Calculated properties

1. W2C [P-31m], Sn migration by the vacancy mechanism, on W's site, paired with a vacancy of W: PBEsol on r²SCAN geometries (remark: not checked against measurements; the host rearranges differently round the pair and the lone vacancy) vacancy–solute binding energy, positive for attraction 1.38 eV
2. bilayer of HfSSe (Se-Hf-S from the bottom) on HfS2 in AbC CaB stacking, bottom-up stacking notation, uppercase anions, strained into a commensurate 1×1 cell: optB86b-vdW (remark: not checked against measurements; sensitive to the choice of valence shells) E − E(AbC AbC) 78.33 meV per unit cell, spacing of the atomic planes bounding the van der Waals gap 3.568 Å
3. gaseous ZrF4(PMe3), name: tetrafluoro(trimethylphosphine)zirconium: G0W0@ωB97X-D3(BJ)//ωB97X-D3(BJ) (remark: not checked against measurements) ionisation energy of occupied level 7, counted from the highest, degenerate levels grouped 15.0 eV, ionisation energy of occupied level 8, counted from the highest, degenerate levels grouped 15.4 eV, ionisation energy of occupied level 9, counted from the highest, degenerate levels grouped 15.7 eV, ionisation energy of occupied level 10, counted from the highest, degenerate levels grouped 16.2 eV, ionisation energy of occupied level 11, counted from the highest, degenerate levels grouped 18.6 eV, ionisation energy of occupied level 12, counted from the highest, degenerate levels grouped 23.3 eV
4. wurtzite gallium nitride, S–Ca complex (S_N–Ca_Ga), most stable configuration of each charge state: HSE06 (remark: not checked against measurements) hydrostatic strain-induced shift in formation energy for charge state q = 0 at ΔV/V = -1.5% 421 meV, hydrostatic strain-induced shift in formation energy for charge state q = 0 at ΔV/V = +1.5% -411 meV, strain-induced shift in formation energy under -2% in-plane biaxial strain on (001), charge state q = 0 1071 meV, strain-induced shift in formation energy under +2% in-plane biaxial strain on (001), charge state q = 0 -1044 meV, formation energy at -1% strain under [100] uniaxial stress relative to the unstrained crystal, charge state 0, energetically most favourable orientation 176 meV, formation energy at +1% strain under [100] uniaxial stress relative to the unstrained crystal, charge state 0, energetically most favourable orientation -183 meV
5. Ru substituting for Sc at the Σ3 (112)[1-10] symmetric tilt grain boundary in L12 Al3Sc, 0.61 solute atoms per nm²: RPBE (remark: not checked against measurements) E_seg (best site, relative to the matching site in bulk Al3Sc, negative if bound) -1.23 eV
6. a free-standing (01-12) film of 8 cation layers cut from α (corundum, R-3c) Al2O3, indexed on a 4.8 × 4.8 × 13.0 Å cell, 2×2 cell, bare, doped with 2 Mg for Al and 1 O vacancy per 97 Å² cell, dopants in the outermost cation layer: r²SCAN on r²SCAN+rVV10 geometries (remark: the same calculation in r2SCAN+rVV10 missed its lab check) energy of segregation from the centre of the film (negative if favourable) -1.247 eV per Mg
7. 4H-SiC (P63mc) with Pb on 1.56% of the Si sites (7.6×10²⁰ cm⁻³), periodic array of neutral dopants, site beside 4 C (hexagonal), at the undoped r2SCAN lattice, site symmetry 3m, no spin-orbit coupling: HSE06 on r²SCAN geometries (remark: not checked against measurements; another form is close in energy, and other methods may prefer it) ΔE on doping of the lowest split VBM level -0.372 eV, SW of the lowest VBM sublevel 8 %, doping-induced shift of the second-lowest sublevel of the split valence band edge 0.028 eV, weight of the second-lowest split VBM level in the spectral function 90 %
8. amorphous In-Ga-Zn-O (In:Ga:Zn = 1:4:1), O atom (bonded to 1 In and 2 Ga; 3.07 Å from the defect) at an O vacancy with one H 2.5 Å away (charge +1; as H on metal; the missing O was bonded to 3 Ga; the metals nearest to the vacant site are Ga at 1.8 Å, Ga at 2.2 Å, Ga at 2.3 Å, Zn at 2.8 Å and Ga at 3.1 Å): LAK on r²SCAN geometries (remark: such values missed their lab check; a learned potential made the glass) C_Q(¹⁷O) 5.33 MHz
9. pristine Mo(110), N atom (in C2H6NSi; bonded to 2 C and Si) of reacted SiH3(NMe2) (split into C2H6NSi (on Mo) and 3 × H (on Mo)), 0.89 nm⁻² coverage: PBEsol ΔSCF on r²SCAN+rVV10 geometries (remark: its lab check passed, but had no case like this; other products may be lower) EB(N 1s) (EF = 0, calibrated to one experimental line) 398.48 eV
10. monoclinic hafnium oxide [P21/c], N–Ti complex (N_i–Ti_Hf), μ_tot(q = +3) = 0 μB, μ_tot(q = +2) = 1 μB, q = +2 in a metastable atomic configuration: r2SCAN (remark: it has rearranged away from the named sites; this method missed its lab check) ε(3+/2+) − Ev 2.74 eV, Ec − ε(3+/2+) 1.85 eV
11. GaS monolayer on a polar CuBiP2S6 monolayer, (√3×√3)R30° on (1×1), polar layer strained to fit, with GaS on its Cu-bearing face and its dipole pointing toward that face: optB86b-vdW (remark: not checked against measurements; this method probably binds layers somewhat too strongly) layer-layer binding energy 20.25 meV/Å^2
12. amorphous In-Ga-Zn-O (In:Ga:Zn = 2:1:3), In atom (bonded to 6 O; to 5 O without the defect; 2.72 Å from the defect) at interstitial H (charge -1; as a hydroxyl; nearest metals Zn at 2.5 Å, Zn at 2.6 Å, Zn at 2.6 Å, Ga at 2.7 Å and In at 2.7 Å): r2SCAN (remark: such values missed their lab check, which had only other elements; a learned potential made the glass; it may ionize in a larger cell; metals trap two of the electrons, and in HSE06 such forms are almost never as stable as charge +1) ¹¹⁵In C_Q 279 MHz, EFG asymmetry parameter η 0.14
13. one Mn adatom on freestanding perfect 1H-WSe2 monolayer with the in-plane lattice expanded by 6% biaxially: HSE06+rVV10 on r²SCAN+rVV10 geometries (remark: not checked against measurements; assumes that the spin changes freely) Eb for penetration through the sheet, from the most stable site 0.96 eV
14. wurtzite aluminum nitride, substitutional Zr on the Al site (Zr_Al), q = -1, S = 2/2, n_def = 1×10²⁰ cm⁻³, without phonon–carrier scattering, orientational average: HSE06 (partly with r²SCAN force constants) + T-matrix and Boltzmann transport (remark: the same calculation in r2SCAN missed its lab check on dopants that give free carriers; the defect's scattering is probably a little low; leaves out scattering by the defect's spin or reorientation; from a small supercell, whose images affect the defect strongly) kL (T = 300 K, boundary scattering length 20 nm) 25.6 W/(m·K), kL (T = 300 K, boundary scattering length 100 nm) 47.4 W/(m·K), kL (T = 300 K, boundary scattering length 1000 nm) 70.7 W/(m·K)
15. the reaction SiBr2I2* → SiBrI2* + Br* on Si-terminated Mo5Si3(110): harmonic transition-state theory on RPBE//rev-vdW-DF2 (remark: a much lower path may exist; DFT didn't follow the whole path) log10(k1/s⁻¹), forward step, T = 200 °C 1.8, log10(k1/s⁻¹), forward step, T = 300 °C 3.8, log10(k1/s⁻¹), forward step, T = 400 °C 5.2, log10(k_rev/s⁻¹) at 300 °C, per site at unit coverages 1.7, log10 of the fraction of gas-phase collisions with the surface that lead to reaction at 300 °C -9.1
16. amorphous ternary oxide containing gallium and zinc in a mole ratio of 2 to 1, O atom (bonded to 3 Ga; 3.64 Å from the defect) (the lower in shift of 2 such) at interstitial H (charge +1; as a hydroxyl; nearest metals Ga at 2.3 Å, Ga at 2.4 Å, Ga at 2.6 Å, Ga at 3.3 Å and Ga at 3.3 Å): r2SCAN (remark: not checked against measurements; a learned potential made the glass; without the cell's charged background, about 0.2 eV higher per unit of positive charge; with the core hole its sign may differ) O 1s XPS binding energy shift (initial-state approximation) referenced to the mean of all O sites in the defect-free film 0.05 eV, O 1s binding energy shift in the initial-state approximation, relative to the same atom without the defect -0.06 eV
17. bare Rh(111), surface Rh atom (bonded to 9 Rh, and to Cl and Mo of the adsorbate; 0.1 Å above the adsorbate-free surface's top heavy atom; one of 2 alike) beside the adsorbed product of the step MoOCl4 → MoOCl3* + Cl*, coverage 1.01 per nm²: r²SCAN ΔSCF on r²SCAN+rVV10 geometries (remark: its lab check passed, but had no case like this; the product may have lower forms) EB(Rh 3d5/2) (EF = 0, calibrated to one experimental line) 306.92 eV, Rh 3d5/2 core-level shift with respect to the substrate line -0.30 eV, Rh 3d5/2 initial-state shift vs. the substrate line -0.38 eV, screening component of the substrate-referenced rhodium 3d5/2 binding-energy shift 0.08 eV
18. ordered GeSe0.25S0.75 [P-1], substitutional Mo on the Ge site (Mo_Ge), ordered alloy, Wyckoff position 2i, coordinated by 3 S at an average distance of 2.44 Å: DD-RSH-CAM PL FWHM (300 K, hole capture, initial charge 0) 0.28 eV
19. amorphous In-Ga-Zn-O (In:Ga:Zn = 4:1:1), O atom (bonded to 2 In and 1 Ga at 1.84 to 2.14 Å), quenched structure 7, no defects: HSE06 on r²SCAN geometries (remark: such values missed their lab check; a learned potential made the glass) C_Q(¹⁷O) 5.59 MHz
20. α-cristobalite SiO2(101) with 4.9 single silanols per nm², reaction Al-O-H* + TiCl4 → Al-O-TiCl3* + HCl (next cycle's ligand exchange; following O-H* + AlMe3 → O-AlMe2* + CH4 and then O-AlMe2* + H2O → O-AlMe(OH)* + CH4 and then O-AlMe(OH)* + H2O → O-Al(OH)2* + CH4; the grafted Al is bonded to one O and one OH of the surface), 1.63 nm² cell: r²SCAN+rVV10 (remark: this method missed its lab check on barriers; the starting surface has a lower form) transition-state energy above the adsorbed reactants 0.75 eV, transition-state energy relative to the separated reactants -0.43 eV, reverse activation energy relative to the adsorbed products 0.35 eV, overall energy barrier including desorption (largest rise from any state to a subsequent one) 0.75 eV
21. amorphous GeO2, reaction Ge-O + HBr → Ge-Br + H-O of one molecule with one Ge-O bond, at one 1.75 Å bond picked as typical, with the attacked Ge bonded to 4 O, and the leaving O to 2 Ge at an angle of 135° to the bond: PBE0-D3(BJ) on r²SCAN+rVV10 geometries (remark: a learned potential made the glass) computed gamma-point energy gap of the simulation cell before exposure to the molecule 5.89 eV, computed Γ-point band gap of the supercell in the pre-reaction complex 4.87 eV
22. substitutional Cl at the O site in a-InGaZnO with In:Ga:Zn = 1:1:2: HSE06 (relaxed in HSE06) (remark: a learned potential made the glass; not checked against measurements; the sites that gave a value needn't be typical) O vacancy filling energy standard deviation across sites (½Cl2 as the source, initial charge 0, final charge +1, Fermi energy at the CBM) 0.33 eV
23. 2×1-reconstructed Ge(001), otherwise H-terminated, reaction B2H6(g) → BH3* + BH3(g) (dissociative adsorption; one BH3 stays on the B atom) at the two atoms of one dimer (bare Ge and bare B), cell cross-section 2.56 nm² parallel to the surface: r²SCAN+rVV10 ΔE_ZPE of the overall reaction, from separated reactants to separated products -0.15 eV
24. amorphous ternary oxide containing indium and zinc in a mole ratio of 1 to 3, O atom (bonded to 2 In and 1 Zn; 3.99 Å from the defect) at interstitial H (charge -1; as H on metal; nearest metals Zn at 1.6 Å, Zn at 2.4 Å, Zn at 2.4 Å, Zn at 2.7 Å and Zn at 3.2 Å): LAK on r²SCAN geometries (remark: such values missed their lab check; a learned potential made the glass; usually not the lowest form at this charge; includes a lasting rearrangement of the glass) C_Q(¹⁷O) 4.43 MHz